DFT results

Within dielectric-dependent r2SCAN hybrid on r2SCAN geometries, B on Si's site at the C core of the Lomer edge dislocation in SiC (F-43m) (Burgers vector 1/2⟨110⟩, line along ⟨110⟩, glide plane (001), core structure: 5/7 ring, one defect per 12.3 Å of line) (remark: the same calculation in r2SCAN missed its lab check in Si; the crystal between the cell's cores is strongly sheared) is found to have a binding energy to the dislocation (positive if they attract, Fermi level at mid-gap, charge 0 at the core and -1 in the bulk) of 1.17 eV.